Computed values

We ran PBEsol on tetragonal ordered PbSe0.5Te0.5 (P4/mmm, no. 123) and found that its energy difference ΔE with respect to the Imma ordered configuration is 13.87 meV/atom.
We ran PBE0 on orthorhombic SnPtS4 (Pma2, no. 28) (remark: doubtful: it includes the strain energy of another functional's geometry) and found that its energy difference ΔE with respect to the Imma ordered configuration is -23.77 meV/atom.
When monoclinic Cs2Rb2TeSe (C2/c, no. 15) (chemically ordered, Imm2) is calculated with HSE06 (remark: doubtful: it includes the strain energy of another functional's geometry), the energy difference ΔE with respect to the Imma ordered configuration is -0.004 meV/atom.